First-principles data

- tetragonal ordered Ba0.5Ca0.5MoO4 (space group I-4m2): DFT (r2SCAN) mass per unit volume 4.02 g/cm³